Simulation summary

r2SCAN+U run on Cd2NpMoO8 in Cmmm finished: electron occupation of the 4d subshell per molybdenum atom = 3.3, band center ε_4d − E_VBM of occupied Mo states = -3.96 eV, electron occupation of the 2p subshell per oxygen atom = 4.8, band center ε_2p − E_VBM of occupied O states = -2.44 eV